First-principles data

Compound	Symmetry	Case	Theory	Remark	Result
CrAu2	I4/mmm	+1.2% uniaxial deformation along [001]	DFT (PBEsol)	doubtful	magnetocrystalline anisotropy (positive for an easy axis) 0.092 meV/atom; magnetocrystalline anisotropy per volume (positive for an easy axis) 0.910 MJ/m³
MnPtCo2	P4/mmm	-	DFT (PBEsol)	doubtful	magnetocrystalline anisotropy (positive for an easy axis) 0.568 meV/atom; magnetocrystalline anisotropy per volume (positive for an easy axis) 7.845 MJ/m³
VAu5As	P4/mmm	on the lattice of VPd5As	DFT (PBEsol)	doubtful	magnetocrystalline anisotropy (positive for an easy axis) 0.274 meV/atom
MnPd2Ni	P4/mmm	-	DFT (PBEsol)	not the ground state; doubtful	magnetocrystalline anisotropy (positive for an easy axis) -0.063 meV/atom; magnetocrystalline anisotropy per volume (positive for an easy axis) -0.751 MJ/m³
MnCo3Fe2Ni2	P-4m2	using the MnCo3Pt2Ni2 cell parameters	DFT (PBEsol)	doubtful	magnetocrystalline anisotropy (positive for an easy axis) -0.042 meV/atom
Co2PtPd	P4/mmm	-	DFT (PBEsol)	doubtful	magnetocrystalline anisotropy (positive for an easy axis) 0.334 meV/atom; magnetocrystalline anisotropy per volume (positive for an easy axis) 4.177 MJ/m³
IrMn	P4/mmm	(001) biaxial strain, ε = +1%	DFT (PBEsol)	doubtful	magnetocrystalline anisotropy (positive for an easy axis) 0.363 meV/atom; magnetocrystalline anisotropy per volume (positive for an easy axis) 4.536 MJ/m³
RuFeNi4	Pmmm	-	DFT (PBEsol)	doubtful	magnetocrystalline anisotropy (positive for an easy axis) 0.043 meV/atom; magnetocrystalline anisotropy per volume (positive for an easy axis) 0.620 MJ/m³
MnPtPd2	P4/mmm	-	WC	doubtful	magnetocrystalline anisotropy (positive for an easy axis) -0.143 meV/atom; magnetocrystalline anisotropy per volume (positive for an easy axis) -1.606 MJ/m³
Hf2FeIr	P4/mmm	-	DFT (PBEsol)	doubtful	magnetocrystalline anisotropy (positive for an easy axis) -0.019 meV/atom
CoNi7	I4/mmm	-	DFT (PBEsol)	doubtful	magnetocrystalline anisotropy (positive for an easy axis) -0.007 meV/atom
W2FeB2	P4/mbm	-	DFT (PBEsol)	doubtful	magnetocrystalline anisotropy (positive for an easy axis) 0.096 meV/atom; magnetocrystalline anisotropy per volume (positive for an easy axis) 1.499 MJ/m³
NbCoSe2	P-4m2	(001) biaxial strain, ε = +3.6%	rVV10	doubtful	magnetocrystalline anisotropy (positive for an easy axis) -0.039 meV/atom
CaFeSb2	P4/nmm	at a pressure of 1 GPa	DFT (PBEsol)	doubtful	magnetocrystalline anisotropy (positive for an easy axis) -0.063 meV/atom
WFe2Ni	P4/mmm	(001) biaxial strain, ε = +1.6%	DFT (PBEsol)	doubtful: the k-mesh, or the interpolation on it, may be too coarse	magnetocrystalline anisotropy (positive for an easy axis) 0.064 meV/atom; magnetocrystalline anisotropy per volume (positive for an easy axis) 0.888 MJ/m³
CoAg2Cu2	I4/mmm	(001) biaxial strain, ε = +1%	DFT (PBEsol)	doubtful	magnetocrystalline anisotropy (positive for an easy axis) 0.040 meV/atom; magnetocrystalline anisotropy per volume (positive for an easy axis) 0.482 MJ/m³